First-principles data

Task: estimate the DFT-r2SCAN result for Ta-site La in amorphous Ru50Ta50 (average over sites) (remark: a learned potential made the glass).
Answer: La Bader charge 0.95 e, V_Bader(La) 18.2 Å³, La magnetic moment 0.0 μ_B and separation of the lanthanum atom from its closest neighbor 2.73 Å

Task: estimate the DFT-r2SCAN result for an excess La atom in non-crystalline SiO2 (q = +2, average of the lowest-energy sites of the cells) (remark: a learned potential made the glass; charge or spin leaves the guest in some cells).
Answer: La Bader charge 2.15 e and total magnetic moment 1 μ_B

Task: estimate the DFT-r2SCAN result for the La(Si) defect in tetragonal tungsten disilicide (WSi2) (#139).
Answer: net Bader charge of lanthanum 0.85 e, local magnetic moment on La 0.0 μ_B, relaxation volume 19.4 Å³, shortest La-W interatomic distance 2.52 Å and shortest La-Si interatomic distance 2.75 Å

Task: estimate the DFT-r2SCAN result for Ta-site La in amorphous Ta2N (average over sites) (remark: a learned potential made the glass).
Answer: La Bader charge 1.21 e, V_Bader(La) 18.4 Å³, La magnetic moment 0.0 μ_B and separation of the lanthanum atom from its closest neighbor 2.43 Å

Q: What does DFT-r2SCAN give for the v(O) defect in A-lanthanum oxide (q = 0, O site (6 × La, 2.73 Å)) (remark: leaves out electrons in basins with no nucleus)?
A: The average Bader charge of 6 La atoms 2.8 Å from the defect center is 1.94 e, the average Bader charge of 6 O atoms 3.1 Å from the defect center is -1.38 e, the Bader effective charge of an individual O atom at a distance of 3.9 Å from the defect center is -1.44 e, the average Bader charge of 3 O atoms 4.0 Å from the defect center is -1.44 e and the average Bader charge of 2 O atoms 5.1 Å from the defect center is -1.36 e.